Computed values

MgY2Ni9 in R3m by HSEsol -> calculated band gap 0.00 eV